{"formula": "diamond cubic Si", "case": "vacancy-mediated Bi diffusion on the Si sublattice, path: the lowest for long-range travel, charge -1", "xc": "HSE06", "remark": "a change of spin could lower the barrier; the same calculation in r2SCAN missed its lab check", "ΔV_m (> 0 if the migration barrier rises under compression) [Å^3]": -10.1, "rate of change of the diffusion barrier with equibiaxial tensile strain in the (001) plane, lowest value over orientations [meV/%]": 52, "strain derivative of the migration barrier for biaxial strain in the (001) plane (tensile positive), maximum over orientations [meV/%]": 96, "lowest (signed) strain coefficient of the migration energy among orientations, under uniaxial tension along [110] [meV/%]": -41, "highest change in migration barrier per unit tensile strain over all orientations, uniaxial stress along [110] [meV/%]": 90}
{"formula": "CF2 adsorbed on 4H-SiC(0001), with one OH on each top Si atom", "case": "coverage 1.02 per nm², reacted: CHF2 (with H from the surface, on O)", "xc": "r²SCAN+rVV10", "remark": "not checked against measurements; an idealized termination; other products may be lower", "reactive adsorption energy relative to the gas-phase molecule (negative = exothermic) [eV]": -2.62}